Computed values

| formula | symmetry | functional | result | measured |
|---|---|---|---|---|
| ZnSn₂O₃ | #8 | PBE | calculated density 5.671 g/cm^3; nearest-neighbor distance averaged over all atoms 2.140 Å; lattice parameter a 9.585 Å; lattice constant b 5.474 Å; c 8.422 Å; interaxial angle β in the conventional cell 111.6 degrees | - |
| Cs2InAlBr4Cl2 | I4/mmm | PBEsol | calculated density 4.020 g/cm^3; nearest-neighbor distance averaged over all atoms 2.772 Å; lattice parameter a 7.901 Å; c 10.56 Å; average Br nearest-neighbor distance 2.531 Å; average Cl nearest-neighbor distance 2.305 Å | - |
| Ta₄Co₈AlAg₃ | #139 | PBE | calculated density 11.85 g/cm^3; nearest-neighbor distance averaged over all atoms 2.540 Å; lattice parameter a 8.163 Å; c 6.500 Å; mean interatomic distance between silver and its 12 nearest neighbouring atoms 2.721 Å; mean interatomic distance between aluminum and its 12 nearest neighbouring atoms 2.645 Å | - |
| Sc₆In₂CN | #225 | PBE | calculated density 4.754 g/cm^3; nearest-neighbor distance averaged over all atoms 2.439 Å; lattice parameter a 9.021 Å; mean interatomic distance between nitrogen and its 6 nearest neighbouring atoms 2.250 Å; mean interatomic distance between carbon and its 6 nearest neighbouring atoms 2.261 Å | - |
| HfZrSn₂O₈ | #16 | PBE | calculated density 7.623 g/cm^3; nearest-neighbor distance averaged over all atoms 2.044 Å; lattice parameter a 5.080 Å; lattice constant b 5.164 Å; c 5.275 Å; mean interatomic distance between zirconium and its 4 nearest neighbouring atoms 2.170 Å | - |
| Fe₃NiO₄ | #221 | PBE | calculated density 6.090 g/cm^3; nearest-neighbor distance averaged over all atoms 2.147 Å; lattice parameter a 4.293 Å; mean interatomic distance between iron and its 6 nearest neighbouring atoms 2.147 Å; mean interatomic distance between nickel and its 6 nearest neighbouring atoms 2.147 Å | - |
| La₃YAl₄O₁₂ | #229 | PBE | calculated density 6.130 g/cm^3; nearest-neighbor distance averaged over all atoms 2.052 Å; lattice parameter a 7.585 Å; mean interatomic distance between lanthanum and its 12 nearest neighbouring atoms 2.690 Å; mean interatomic distance between yttrium and its 12 nearest neighbouring atoms 2.657 Å | - |
| Sr2ZrTiO6 | Fm-3m | PBEsol | calculated density 5.275 g/cm^3; nearest-neighbor distance averaged over all atoms 2.137 Å; lattice parameter a 8.024 Å; mean interatomic distance between titanium and its 6 nearest neighbouring atoms 1.947 Å; mean interatomic distance between zirconium and its 6 nearest neighbouring atoms 2.065 Å | - |
| Cs4Hg2Te3S | Pm | PBEsol | calculated density 5.084 g/cm^3; nearest-neighbor distance averaged over all atoms 2.994 Å; lattice parameter a 8.508 Å; lattice constant b 4.906 Å; c 10.55 Å; interaxial angle β in the conventional cell 90.63 degrees | - |
| In₄GaAlAs₂P₄ | #8 | PBE | calculated density 4.514 g/cm^3; nearest-neighbor distance averaged over all atoms 2.512 Å; lattice parameter a 18.17 Å; lattice constant b 4.145 Å; c 8.327 Å; interaxial angle β in the conventional cell 103.2 degrees | - |
| LuScGeSiO7 | P1 | r2SCAN | calculated density 5.217 g/cm^3; nearest-neighbor distance averaged over all atoms 1.762 Å; lattice parameter a 4.809 Å; lattice constant b 5.477 Å; c 5.534 Å; mean interatomic distance between scandium and its 6 nearest neighbouring atoms 2.128 Å | - |
| TaVP₂O₁₀ | #8 | PBEsol | calculated density 4.390 g/cm^3; nearest-neighbor distance averaged over all atoms 1.572 Å; lattice parameter a 8.781 Å; lattice constant b 6.363 Å; c 6.362 Å; interaxial angle β in the conventional cell 105.0 degrees | - |
| LiNbO3-type zinc metagermanate | - | PBEsol | calculated density 6.447 g/cm^3; nearest-neighbor distance averaged over all atoms 1.900 Å; lattice parameter a 5.035 Å; c 13.09 Å; mean interatomic distance between germanium and its 6 nearest neighbouring atoms 1.921 Å | - |
| Sc₆Al₃GaN₁₀ | #38 | r2SCAN | calculated density 4.474 g/cm^3; nearest-neighbor distance averaged over all atoms 2.113 Å; lattice parameter a 4.377 Å; lattice constant b 4.377 Å; c 21.72 Å; mean interatomic distance between gallium and its 6 nearest neighbouring atoms 2.194 Å | - |
| AlGa₃Sb₄ | #215 | PBE | calculated density 4.995 g/cm^3; nearest-neighbor distance averaged over all atoms 2.692 Å; lattice parameter a 6.218 Å; mean interatomic distance between gallium and its 4 nearest neighbouring atoms 2.692 Å; mean interatomic distance between aluminum and its 4 nearest neighbouring atoms 2.694 Å | - |
| CuAg₃I₄ | #215 | PBEsol | calculated density 5.890 g/cm^3; nearest-neighbor distance averaged over all atoms 2.663 Å; lattice parameter a 6.319 Å; mean interatomic distance between copper and its 4 nearest neighbouring atoms 2.586 Å; mean interatomic distance between silver and its 4 nearest neighbouring atoms 2.789 Å | - |
| HfTi | #12 | PBEsol | calculated density 9.811 g/cm^3; nearest-neighbor distance averaged over all atoms 2.933 Å; lattice parameter a 10.89 Å; lattice constant b 3.060 Å; c 5.211 Å; interaxial angle β in the conventional cell 118.1 degrees | - |
| Ba₂ZrTaO₆ | #225 | PBEsol | calculated density 7.602 g/cm^3; nearest-neighbor distance averaged over all atoms 2.206 Å; lattice parameter a 8.251 Å; mean interatomic distance between zirconium and its 6 nearest neighbouring atoms 2.109 Å; mean interatomic distance between tantalum and its 6 nearest neighbouring atoms 2.016 Å | - |
| FeCo4ZnO8 | R3m | PBEsol | calculated density 6.231 g/cm^3; nearest-neighbor distance averaged over all atoms 1.906 Å; lattice parameter a 5.680 Å; c 13.88 Å; mean interatomic distance between iron and its 4 nearest neighbouring atoms 1.906 Å; mean interatomic distance between cobalt and its 4 nearest neighbouring atoms 1.904 Å | - |
| Al₅GaP₂As₃Sb | #8 | r2SCAN | calculated density 3.686 g/cm^3; nearest-neighbor distance averaged over all atoms 2.426 Å; lattice parameter a 14.92 Å; lattice constant b 4.011 Å; c 9.601 Å; interaxial angle β in the conventional cell 105.9 degrees | - |
| CoNi4Cu | Cm | PBE | calculated density 8.924 g/cm^3; nearest-neighbor distance averaged over all atoms 2.471 Å; lattice parameter a 9.247 Å; lattice constant b 2.501 Å; c 5.968 Å; interaxial angle β in the conventional cell 105.6 degrees | - |
| SeS3 | P3121 | PBE+D3(BJ) | calculated density 3.083 g/cm^3; nearest-neighbor distance averaged over all atoms 2.129 Å; c 4.598 Å; mean interatomic distance between selenium and its 2 nearest neighbouring atoms 2.252 Å; mean interatomic distance between sulfur and its 2 nearest neighbouring atoms 2.147 Å | SeS3 (phase not stated): density = 2.44 g/cm³ |
| Ag₄AlGa₃O₈ | #166 | PBEsol | calculated density 7.066 g/cm^3; nearest-neighbor distance averaged over all atoms 1.985 Å; lattice parameter a 5.925 Å; c 18.45 Å; mean interatomic distance between gallium and its 6 nearest neighbouring atoms 1.994 Å; mean interatomic distance between aluminum and its 6 nearest neighbouring atoms 1.933 Å | - |
| WMoSTe₂Se | #31 | PBE+D3(BJ) | calculated density 8.341 g/cm^3; nearest-neighbor distance averaged over all atoms 2.548 Å; lattice parameter a 3.353 Å; lattice constant b 13.33 Å; c 5.755 Å; mean interatomic distance between selenium and its 3 nearest neighbouring atoms 2.525 Å | - |